Calculated properties

Tl2O2ClBr (No. 25), two-dimensional structure, 2L | r2SCAN+D3(BJ) (remark: doubtful) | ionization potential: 7.83 eV
wurtz-stannite Cu2HgSiS4, Re_Hg, 1 out of 4 | LDA (remark: doubtful: it includes the strain energy of another functional's geometry) | substitution energy: 3.41 eV